DFT results

Formula, Symmetry, Functional, Mean distance from the Ti site to its 12 nearest neighbours [Å]
TiAl2, P21/m, r²SCAN, 2.826